Crystal & Space group & Case & Method & Remark & Result \\
\hline
zinc-blende InP & F$\bar{4}$3m & Ta$_{In}$, ground-state configuration in each charge state & DD-r²SCAN & - & relaxation volume ΔV$_{rel}$ of the 0 charge state -4.2 Å3; rate of change of formation energy with (001) in-plane biaxial tensile strain at charge 0 17 meV/%; dE_f/dε (uniaxial stress ∥ [110], tensile ε > 0, q = 0) 8 meV/% \\
θ-Al$_{2}$O$_{3}$ & C2/m & Hf$_{Al}$-Va$_{Al}$, ground-state configuration in each charge state & DFT-HSE06 & not checked against measurements & ΔV$_{rel}$ (q = -1, E$_{F}$ = E$_{V}$) 7.9 Å3; relaxation volume in charge state -1 with the Fermi level at the conduction band minimum 0.6 Å3 \\
4H-SiC & - & Ti$_{Si}$-H$_{i}$, ground-state configuration in each charge state & DFT-HSE06 & not checked against measurements & ΔV$_{rel}$ (q = +1, E$_{F}$ = E$_{V}$) 9.3 Å3; relaxation volume in charge state +1 with the Fermi level at the conduction band minimum 9.6 Å3; linear strain dependence of the formation energy under in-plane biaxial tension on (001), defect charge +1, Fermi level pinned at the valence band edge -334 meV/%; strain derivative of the defect formation energy for uniaxial stress along [100] (tensile strain positive), charge state +1, E$_{F}$ at the VBM, minimum over defect orientations -135 meV/%; strain coefficient of the formation energy (tension positive) for uniaxial loading along [100] with free lateral relaxation, most positive over orientations, charge +1, Fermi level at E$_{V}$ -131 meV/% \\
BN & F$\bar{4}$3m & Cr$_{i}$, most stable configuration on the diffusion path & DFT-r2SCAN & not checked against measurements & relaxation volume ΔV$_{rel}$ of the 0 charge state 17.2 Å3 \\
diamond cubic Si & - & Bi$_{Si}$-F$_{i}$, ground-state configuration in each charge state & DFT-r2SCAN & - & relaxation volume ΔV$_{rel}$ of the 0 charge state 23.5 Å3; rate of change of formation energy with (001) in-plane biaxial tensile strain at charge 0 -180 meV/%; strain derivative of the defect formation energy for uniaxial stress along [110] (tensile strain positive), charge state 0, minimum over defect orientations -85 meV/%; rate of change of the formation energy with uniaxial-stress tensile strain along [110], q = 0, highest value over orientations -83 meV/% \\
bixbyite Sc$_{2}$O$_{3}$ & - & La$_{i}$, most stable configuration on the diffusion path & DFT-PBEsol & a rival form or path lies close; not checked against measurements & ΔV$_{rel}$ (q = +3, E$_{F}$ = E$_{V}$) 19.9 Å3; relaxation volume in charge state +3 with the Fermi level at the conduction band minimum 22.8 Å3 \\
monoclinic HfO$_{2}$ & - & Sn$_{Hf}$-Y$_{Hf}$, ground-state configuration in each charge state & DD-r²SCAN & not checked against measurements & relaxation volume ΔV$_{rel}$ of the 0 charge state 9.3 Å3 \\
rhombohedral AlLaO$_{3}$ & - & Mg$_{Al}$-N$_{O}$, ground-state configuration in each charge state & DFT-HSE06 & rough, as the host's stress is far from linear; not checked against measurements & ΔV$_{rel}$ (q = +3, E$_{F}$ = E$_{V}$) 18.5 Å3; relaxation volume in charge state +3 with the Fermi level at the conduction band minimum 14.1 Å3 \\
MgO & Fm-3m & Al on Mg's site next to N on O's site, in its lowest form at each charge & DFT-HSE06 & not checked against measurements & relaxation volume ΔV$_{rel}$ of the 0 charge state -1.1 Å3; lower bound over defect orientations of the formation energy change per unit tensile biaxial strain in the (001) plane, defect charge 0 8 meV/%; maximum dE_f/dε over defect orientations for biaxial tensile strain in the (001) plane, charge state 0 18 meV/%; strain derivative of the defect formation energy for uniaxial stress along [110] (tensile strain positive), charge state 0, minimum over defect orientations 4 meV/%; rate of change of the formation energy with uniaxial-stress tensile strain along [110], q = 0, highest value over orientations 9 meV/% \\
wurtzite ZnO & P63mc & Ag on Zn's site next to Si on Zn's site, in its lowest form at each charge & DFT-r2SCAN & not checked against measurements & ΔV$_{rel}$ (q = +1, E$_{F}$ = E$_{V}$) 5.8 Å3; relaxation volume in charge state +1 with the Fermi level at the conduction band minimum 7.4 Å3; linear strain dependence of the formation energy under in-plane biaxial tension on (001), defect charge +1, Fermi level pinned at the valence band edge -76 meV/%; strain derivative of the defect formation energy for uniaxial stress along [100] (tensile strain positive), charge state +1, E$_{F}$ at the VBM, minimum over defect orientations -39 meV/%; strain coefficient of the formation energy (tension positive) for uniaxial loading along [100] with free lateral relaxation, most positive over orientations, charge +1, Fermi level at E$_{V}$ -9 meV/% \\
cubic BAs & F-43m & Si on As's site next to interstitial H, in its lowest form at each charge & DD-r²SCAN & the pair may not be bound; not checked against measurements & ΔV$_{rel}$ (q = -2, E$_{F}$ = E$_{V}$) 4.9 Å3; relaxation volume in charge state -2 with the Fermi level at the conduction band minimum 7.0 Å3; lower bound over defect orientations of the formation energy change per unit tensile biaxial strain in the (001) plane, charge -2, Fermi level at VBM -70 meV/%; largest (most positive) strain derivative of the formation energy among defect orientations, (001) biaxial tension, charge state -2, Fermi level at the valence band maximum -68 meV/%; strain derivative of the defect formation energy for uniaxial stress along [110] (tensile strain positive), charge state -2, E$_{F}$ at the VBM, minimum over defect orientations -59 meV/%; strain coefficient of the formation energy (tension positive) for uniaxial loading along [110] with free lateral relaxation, most positive over orientations, charge -2, Fermi level at E$_{V}$ -8 meV/% \\
hexagonal GaN & - & B$_{Ga}$-Va$_{Ga}$, ground-state configuration in each charge state & DFT-r2SCAN & not checked against measurements & ΔV$_{rel}$ (q = -1, E$_{F}$ = E$_{V}$) -10.7 Å3; relaxation volume in charge state -1 with the Fermi level at the conduction band minimum -16.4 Å3; linear strain dependence of the formation energy under in-plane biaxial tension on (001), defect charge -1, Fermi level pinned at the valence band edge 219 meV/%; strain derivative of the defect formation energy for uniaxial stress along [100] (tensile strain positive), charge state -1, E$_{F}$ at the VBM, minimum over defect orientations 31 meV/%; strain coefficient of the formation energy (tension positive) for uniaxial loading along [100] with free lateral relaxation, most positive over orientations, charge -1, Fermi level at E$_{V}$ 101 meV/% \\